DFT results

At the r²SCAN level, orthorhombic SrLaON in Pmma (temperature: 300 K) shows a median mean free path of heat-carrying phonons of 72 nm, a median vg (heat carriers) of 2.7 km/s and a median lifetime of heat-carrying phonons of 24 ps.

At the r2SCAN+U level, double perovskite NiMnIn₂O₆ (temperature: 300 K) shows a median mean free path of heat-carrying phonons of 33 nm, a median vg (heat carriers) of 3.2 km/s and a median lifetime of heat-carrying phonons of 7.7 ps.

According to r²SCAN, scheelite-type BaWO₄ in I4₁/a (temperature: 600 K) has a median mean free path of heat-carrying phonons of 8.9 nm, a median vg (heat carriers) of 1.9 km/s and a median lifetime of heat-carrying phonons of 4.0 ps.

At the r²SCAN level, orthorhombic LaMgB₃O₇ in Cmme (temperature: 600 K) shows a median mean free path of heat-carrying phonons of 3.6 nm, a median vg (heat carriers) of 3.4 km/s and a median lifetime of heat-carrying phonons of 1.7 ps.

At the r²SCAN level, trigonal Ba₃Hf₂TiO₉ in P3̄m1 (temperature: 600 K) shows a median mean free path of heat-carrying phonons of 6.3 nm, a median vg (heat carriers) of 2.7 km/s and a median lifetime of heat-carrying phonons of 2.9 ps.

According to r2SCAN+U, GaCrO3 in C2/c (at 300 K) has a median mean free path of heat-carrying phonons of 190 nm, a median vg (heat carriers) of 3.8 km/s and a median lifetime of heat-carrying phonons of 45 ps.

At the r²SCAN level, rhombohedral GaRhO₃ in R3̄ (temperature: 300 K) shows a median mean free path of heat-carrying phonons of 88 nm, a median vg (heat carriers) of 4.0 km/s and a median lifetime of heat-carrying phonons of 21 ps.

According to r2SCAN+rVV10, zinc-blende ZnPo (temperature: 300 K) has a median mean free path of heat-carrying phonons of 230 nm, a median vg (heat carriers) of 1.6 km/s and a median lifetime of heat-carrying phonons of 150 ps.

At the r²SCAN level, tetragonal ThGeO₄ in I4₁/a (temperature: 600 K) shows a median mean free path of heat-carrying phonons of 28 nm, a median vg (heat carriers) of 2.7 km/s and a median lifetime of heat-carrying phonons of 9.4 ps.

According to r²SCAN, GeRuS in Pmn21 (at 300 K) has a median mean free path of heat-carrying phonons of 71 nm, a median vg (heat carriers) of 3.2 km/s and a median lifetime of heat-carrying phonons of 20 ps.

According to r²SCAN, monoclinic MoO₃ in Pc (temperature: 300 K) has a median mean free path of heat-carrying phonons of 9.8 nm, a median vg (heat carriers) of 2.9 km/s and a median lifetime of heat-carrying phonons of 3.3 ps.

According to r2SCAN+U, rhombohedral CrVF₆ in R3̄ (temperature: 300 K) has a median mean free path of heat-carrying phonons of 27 nm, a median vg (heat carriers) of 3.7 km/s and a median lifetime of heat-carrying phonons of 7.1 ps.

According to r²SCAN, tetragonal ErBi₂O₄I in P4/mmm (temperature: 300 K) has a median mean free path of heat-carrying phonons of 18 nm, a median vg (heat carriers) of 1.9 km/s and a median lifetime of heat-carrying phonons of 10 ps.

According to r²SCAN, monoclinic ScSe₂ in C2/m (temperature: 600 K) has a median mean free path of heat-carrying phonons of 14 nm, a median vg (heat carriers) of 2.2 km/s and a median lifetime of heat-carrying phonons of 6.3 ps.

According to r2SCAN+rVV10, rhombohedral MgTe in R3̄m (temperature: 600 K) has a median mean free path of heat-carrying phonons of 30 nm, a median vg (heat carriers) of 1.7 km/s and a median lifetime of heat-carrying phonons of 13 ps.

At the r²SCAN level, hexagonal Sr₆MnN₅ in P6₃/mcm (temperature: 600 K) shows a median mean free path of heat-carrying phonons of 9.4 nm, a median vg (heat carriers) of 2.6 km/s and a median lifetime of heat-carrying phonons of 3.4 ps.